Simulation summary

We ran HSE06 on La6MnZnN2 [I4/mmm, #139] (remark: doubtful) and found that its K_0 is 49 GPa.